DFT results

| formula | system | functional | remark | result |
|---|---|---|---|---|
| bare α-quartz SiO2(0001), closed by siloxane bridges | reaction SiMe3(NMe2) → SiMe3* + NMe2* (dissociative adsorption), surface cell area 1.44 nm² | rev-vdW-DF2//r²SCAN+rVV10 | not checked against measurements | adsorption energy before reaction, E(adsorbed) − E(separated) -0.45 eV |
| H/Si(001)-(2×1), H-covered everywhere but the reaction site | reaction Ge2H6(g) → GeH3* + GeH3* (dissociative adsorption) at neighbouring atoms of two dimers in one row (bare Si and bare Si), surface cell area 2.36 nm² | rev-vdW-DF2//r²SCAN+rVV10 | not checked against measurements | adsorption energy before reaction, E(adsorbed) − E(separated) -0.45 eV; product energy referenced to the separated reactants -2.71 eV |